Simulation summary

When YLaRbKTe4 (P2/m) (-1.6% isotropic strain within the (001) plane) is calculated with HSE06, the calculated E_gap is 1.99 eV.

When Cu3Au-type InNi3 (ε = +2% along [110], all other strain components zero) is calculated with LDA, the D(E) averaged from about 0.2 eV below to about 0.2 eV above EF is 1.211 states/eV per atom, the average vF is 2.081 10⁵ m/s, the DOS spin polarization near EF is -37.61 % and the max. atomic spin moment ms is 0.212 Bohr magnetons.

When Sc3YO8 (Cm) (-0.8% isotropic strain within the (010) plane) is calculated with WC, the calculated smallest direct gap is 3.530 eV.

When rock-salt ZnO (Fm-3m) (+0.5% uniaxial strain along [001]) is calculated with AM05, the wavenumber of the lowest-lying optical phonon at the Brillouin zone centre (negative if imaginary) is 190.4 cm^-1.